DFT results

DFT-r2SCAN gives Ba2MnO4 (I4/mmm) a highest magnetic moment on any atom of 2.47 μB, a μ_0M_s of 0.00 T and an energetic preference for ferromagnetism over the lowest-lying alternative ordering of -46 meV per magnetic atom. DFT-HSE06 gives Mg2VO4 (I4_1/amd) (remark: the magnetic order is undecided) a highest magnetic moment on any atom of 0.75 μB, a μ_0M_s of 0.16 T and an energetic preference for ferromagnetism over the lowest-lying alternative ordering of 0.0 meV per magnetic atom. DFT-r2SCAN predicts that Rb3GdBr6 (C2/c) (remark: the magnetic order is undecided) has a highest magnetic moment on any atom of 6.97 μB, a μ_0M_s of 0.21 T and an energetic preference for ferromagnetism over the lowest-lying alternative ordering of 0.0 meV per magnetic atom. DFT-r2SCAN predicts that In2V2O7 (C2/m) has a highest magnetic moment on any atom of 0.76 μB, a μ_0M_s of 0.00 T and an energetic preference for ferromagnetism over the lowest-lying alternative ordering of -1 meV per magnetic atom.